DFT results

When fluorite CdF2 (Fm-3m) is calculated with r²SCAN, the ΔH_f is -2.5 eV atom⁻¹. Measurements on it find a formation enthalpy of -700.4 kJ/mol (298 K, fluorine bomb calorimetry).

We ran PET-MAD-S 1.6+D3(BJ) (machine-learned potential) on Y₃GaSc₂N₆ (Cm) (remark: without LO-TO splitting) and found that its top zone-centre optical mode is 695 1/cm.

When Ti₆BSnSi (P6̄) is calculated with PET-OMat-S (machine-learned potential), the shear modulus (VRH average) is 78.48 GPa, the Hill Young's modulus E_H is 196.3 GPa, the C11 is 233.3 GPa, the C12 is 81.62 GPa, the C13 is 89.72 GPa and the C33 is 194.9 GPa.

When Ca₃Zn₆As₃BiP₂ (P31m) (-1.6% uniaxial strain along [11-20]) is calculated with PET-OMAD-S+D3(BJ) (machine-learned potential), the energy relative to the unstrained structure is 1.682 meV per atom and the uniaxial tensile stress (negative in compression) is -1.703 GPa.